DFT results

Q: What does HSE06 on r²SCAN geometries give for a Ga atom (bonded to 4 O; 3.78 Å from the defect) at an O vacancy holding two H (charge 0; as two H on metals; the missing O was bonded to 2 In and 1 Ga; nearest metals Ga at 1.9 Å, In at 2.0 Å, In at 2.5 Å, Zn at 3.1 Å and Ga at 3.4 Å) in a-InGaZnO$_{4}$ (cooling rate 3 K/ps) (remark: such values missed their lab check; a learned potential made the glass)?
A: The quadrupole interaction constant C_Q of the ⁷¹Ga nucleus is -13.2 MHz.